| Crystal | Space group | Theory | Result |
|---|---|---|---|
| Sr<sub>2</sub>PdCuAs<sub>2</sub> (strontium palladium copper arsenide) | P-6m2 | MACE-MPA-0 (machine-learned potential) | V/N 23.5 Å3/atom |
| cubic inverse perovskite Ca<sub>3</sub>OSi | - | r2SCAN meta-GGA | a-axis lattice constant 4.707 angstrom; volumetric mass density 2.616 g/cm^3; average distance from each atom to its closest neighbor 2.549 angstrom; average distance between Si and its 12 nearest neighbours 3.329 angstrom |